Simulation summary

Sr2CaSnTe2Se2 (space group P2/m) by WC → volume 31 Å^3/atom
Na2Rh (space group Fm-3m), at a pressure of 2 GPa by r2SCAN meta-GGA (remark: doubtful: the run may have ended in a false, metastable or unconverged electronic or spin state) → volume 23 Å^3/atom
Pt3Pd3Ag3In2Ga (space group Cmm2) by r2SCAN meta-GGA → volume 16 Å^3/atom
LaYIr4 (space group F-43m) by DFT (PBEsol) → volume 18 Å^3/atom
KZrPO5 (space group C2/c) by DFT (PBEsol) → volume 14 Å^3/atom
Ca2SbN3 (space group C2/c) by r2SCAN+D3(BJ)-ATM → volume 16 Å^3/atom
HfTiNi3W (space group R3m) by HSE06 hybrid DFT → volume 14 Å^3/atom
Cd3ZnSe4 (space group I-42m) by Stillinger-Weber (force field) → volume 26 Å^3/atom